Computed values

crystal  symmetry  theory  formation energy [eV per atom]  experiment
Rb2MnTiCl6  Pmma  r2SCAN+U+rVV10  -2.00  -
Cs3Cu2Br5  P21/m  DFT (LDA)  -1.20  -
PbI2 (lead iodide)  P1  DFT-PBE  -0.60  PbI2 (CdI2 type, P-3m1): formation enthalpy -0.6049 eV/atom (298 K)
orthorhombic gallium ferrite  Pna21  r2SCAN+U  -1.93  -
LaOsGe3  I4mm  DFT-PBE  -0.51  -
Ba3WO6 (tribarium tungstate)  I4/m  DFT-HSE06  -2.69  -
Sr2MnI4F2  P-4m2  r2SCAN+rVV10  -2.37  -
U2O2Cl5  Cmcm  DFT-r2SCAN  -2.59  U2O2Cl5 (phase not stated): formation enthalpy -2197.4 kJ/mol (single crystal, 298 K)